DFT results

formula; case; method; remark; formation energy at the electrode's Fermi level (against hcp Ti and fcc Al) [eV]
Ti on Al's site in a stack of amorphous Al2O3 between Ru(0001) electrodes; 2.3 Å from the electrode's outer plane at interface 1, at a site bonded to 3 O + 2 Ru, 10.5×10¹³ per cm²; LAK; "one site in one model; not checked against measurements"; 0.12